Computed values

a shorted capacitor of tetragonal (P4mm) PbTiO3 (001) on SrO-ended SrRuO3(001) and under Ir(001) (17 cation planes thick, ending in TiO2, cubic perovskite SrRuO3 and fcc Ir strained to fit the film, abrupt single-domain model, polarized away from the top interface, reached by spontaneous reversal from the opposite polarity, planes counted from the interface that the polarization points away from) was studied in r2SCAN+rVV10 (remark: not checked against measurements), where its mean cation Bader charge in cation plane 13 equals 2.30 e, its mean cation Bader charge in cation plane 14 equals 1.43 e, its mean cation Bader charge in cation plane 15 equals 2.29 e, its mean cation Bader charge in cation plane 16 equals 1.42 e and its mean cation Bader charge in cation plane 17 equals 2.26 e.